Computed values

| compound | space group | system | method | result |
|---|---|---|---|---|
| hexagonal N4Nb3Ta (11-20) | P-6m2, #187 | 6.0 Å thick film | DFT-PBE | mean distance to the nearest neighbour 2.069 Å; distance between the film's outermost nuclei 4.431 Å; shortest distance between two atoms 2.000 Å |
| LuSe | - | (110) surface slab, ≈10 Å thick, Lu → Sc substitution at the outermost Lu sites | DFT-PBEsol | mean distance to the nearest neighbour 2.674 Å; height between the outermost atoms 8.040 Å; distance from a replaced site to the nearest atom of the rest of the film 2.562 Å |
| geikielite (MgTiO3) | R-3 | (0001) surface, 9.2 Å film | DFT-PBEsol | mean distance to the nearest neighbour 1.887 Å; distance between the film's outermost nuclei 7.279 Å; shortest distance between two atoms 1.835 Å |
| TiNbSi4 | Amm2 | (010) surface, 7.0 Å film | DFT-PBEsol | mean distance to the nearest neighbour 2.466 Å; distance between the film's outermost nuclei 5.747 Å; shortest distance between two atoms 2.370 Å |
| tetragonal MgO2Zn (001) | I41/amd, #141 | 10.6 Å thick film | DFT-PBEsol | mean distance to the nearest neighbour 2.103 Å; distance between the film's outermost nuclei 8.622 Å; shortest distance between two atoms 2.080 Å |
| cubic Al12Ta (001) | Im-3, #204 | 11.5 Å thick film | DFT-PBE | mean distance to the nearest neighbour 2.740 Å; distance between the film's outermost nuclei 10.16 Å; shortest distance between two atoms 2.642 Å |
| delta′-NTi2 (001) | - | 6.6 Å thick film | DFT-PBEsol | mean distance to the nearest neighbour 2.037 Å; distance between the film's outermost nuclei 4.640 Å; shortest distance between two atoms 1.982 Å |
| trigonal CGa2O (11-20) | P3m1, #156 | 5.0 Å thick film | DFT-PBE | mean distance to the nearest neighbour 1.937 Å; distance between the film's outermost nuclei 3.660 Å; shortest distance between two atoms 1.910 Å |
| hexagonal In2SSe | P63mc, #186 | two-dimensional crystal, thickness of 3 layers | PBE+D3(BJ) | mean distance to the nearest neighbour 2.598 Å; height between the outermost atoms 21.75 Å; mean spacing of the layers 8.235 Å |
| monoclinic BiGe2Sb3Te8 | Cm, #8 | two-dimensional crystal, 1-layer | rev-vdW-DF2 | mean distance to the nearest neighbour 2.964 Å; height between the outermost atoms 11.21 Å; lattice constant a 4.250 Å; lattice constant b 7.365 Å |
| tetragonal HfO4Zr (110) | I41/a, #88 | 5.4 Å thick film | DFT-PBEsol | mean distance to the nearest neighbour 2.056 Å; distance between the film's outermost nuclei 4.620 Å; shortest distance between two atoms 1.954 Å |
| ZrGe | Pnma | (100) surface, 7.1 Å film | DFT-PBE | mean distance to the nearest neighbour 2.669 Å; distance between the film's outermost nuclei 5.312 Å; shortest distance between two atoms 2.630 Å |
| rhombohedral Cu3InO2 (0001) | R-3m, #166 | 6.5 Å thick film | DFT-PBEsol | mean distance to the nearest neighbour 1.915 Å; distance between the film's outermost nuclei 4.060 Å; shortest distance between two atoms 1.824 Å |
| trigonal Fe2Si (10-10) | P-3m1, #164 | 13.6 Å thick film | DFT-PBE | mean distance to the nearest neighbour 2.374 Å; distance between the film's outermost nuclei 12.54 Å; shortest distance between two atoms 2.345 Å |
| hexagonal SnTi2 (11-20) | P63/mmc, #194 | 4.7 Å thick film | DFT-PBEsol | mean distance to the nearest neighbour 2.745 Å; distance between the film's outermost nuclei 2.876 Å; shortest distance between two atoms 2.708 Å |
| trigonal AlAsGaN (11-20) | P3m1, #156 | 3.6 Å thick film | DFT-PBEsol | mean distance to the nearest neighbour 1.960 Å; distance between the film's outermost nuclei 2.903 Å; shortest distance between two atoms 1.801 Å |
| monoclinic NbTe2 | C2/m | (010) surface, 7.3 Å film | DFT-PBEsol | mean distance to the nearest neighbour 2.639 Å; distance between the film's outermost nuclei 6.124 Å; shortest distance between two atoms 2.567 Å |
| CuNi | - | (100) surface slab, parent-cubic {111} orientation, thickness of about 8 Å, with replacement of the outermost copper by palladium | DFT-PBEsol | mean distance to the nearest neighbour 2.443 Å; height between the outermost atoms 6.384 Å; distance from a replaced site to the nearest atom of the rest of the film 2.486 Å |
| TiPtSi | Pnma | (010) surface, 7.6 Å film | DFT-PBEsol | mean distance to the nearest neighbour 2.443 Å; distance between the film's outermost nuclei 6.011 Å; shortest distance between two atoms 2.338 Å |
| orthorhombic NbPdSi (001) | Pnma, #62 | 11.1 Å thick film | DFT-PBEsol | mean distance to the nearest neighbour 2.501 Å; distance between the film's outermost nuclei 9.579 Å; shortest distance between two atoms 2.405 Å |
| tetragonal CaClMoS2 (100) | I-4m2, #119 | 3.8 Å thick film | DFT (LDA) | mean distance to the nearest neighbour 2.322 Å; distance between the film's outermost nuclei 4.962 Å; shortest distance between two atoms 2.164 Å |
| Cu2O | Pn-3m | (111) surface, 9.9 Å film | DFT-PBE | mean distance to the nearest neighbour 1.869 Å; shortest distance between two atoms 1.842 Å |
| tetragonal ClCsITl (110) | P4mm, #99 | 3.5 Å thick film | DFT-PBE | mean distance to the nearest neighbour 3.179 Å; distance between the film's outermost nuclei 0.000 Å; shortest distance between two atoms 2.800 Å |
| rhombohedral AsGaInSb (11-20) | R3m, #160 | 4.3 Å thick film | DFT-PBEsol | mean distance to the nearest neighbour 2.513 Å; distance between the film's outermost nuclei 2.803 Å; shortest distance between two atoms 2.428 Å |